CeO6Th2 (space group No. 71), uniaxial [001] strain of +0.8% by DFT (r2SCAN) → d_max from Ce to its first coordination shell 2.387 Å
CeSi (space group No. 62), uniaxial [010] strain of -2% by DFT-PBE → d_max from Ce to its first coordination shell 3.228 Å, avg. transverse strain ε_T 0.525 %